Compound, Symmetry, System, Functional, Remark, Result
ScTi3, Pmmn, "(001) surface, 10.4 Å film", HSE06, -, mean density of states in a window of roughly ±0.2 eV centred on EF 0.962 states/eV per atom
iridium nickel silicide IrNiSi, F4̄3m, "zinc-for-silicon substitution, 1/8 substitution", HSE06, -, mean density of states in a window of roughly ±0.4 eV centred on EF 0.377 states/eV per atom
ordered Ba₀.₇₅Ca₀.₂₅, P4/mmm, "(110) surface, 13.5 Å thick film", optB88-vdW, doubtful: it includes the strain energy of another functional's geometry, E_surf 0.4 J/m^2
RbLiBr2, Immm, "(100) surface, 6.4 Å film", vdW-DF3-opt2, doubtful: it includes the strain energy of another functional's geometry, E_surf 0.3 J/m^2